| Compound | Case | Theory | Remark | Lower limit of log10 of the uptake rate on TiSi2(001) over that on SiO2 (150 °C) | Lower limit of log10 of the uptake rate on TiSi2(001) over that on SiO2 (250 °C) | Lower limit of log10 of the uptake rate on TiSi2(001) over that on SiO2 (350 °C) | Upper limit of log10 of the uptake rate on TiSi2(001) over that on SiO2 (150 °C) | Upper limit of log10 of the uptake rate on TiSi2(001) over that on SiO2 (250 °C) | Upper limit of log10 of the uptake rate on TiSi2(001) over that on SiO2 (350 °C) |
|---|---|---|---|---|---|---|---|---|---|
| clean C54 TiSi2(001) versus amorphous SiO2 with 4.1 OH groups per nm² | initial uptake of RuO4 with no inhibitor, precursor pressure at the surface 10 Pa | transition-state theory on rev-vdW-DF2//r²SCAN+rVV10 (no better than guessing on published processes) | this method missed its lab check on sticking probabilities; first steps on ideal surfaces, not a film's selectivity; one patch of a glass that a learned potential made; the limits are for a further step that takes 1 s or no time; the slab has a lower form; this approach missed its lab check on selectivity; uptake on TiSi2(001) may be too high | 12.2 | 10.7 | 9.6 | 24.7 | 23.1 | 21.9 |